First-principles data

- AgPbSbSe3 (space group Cm): r2SCAN+rVV10 E_f -0.35 eV per atom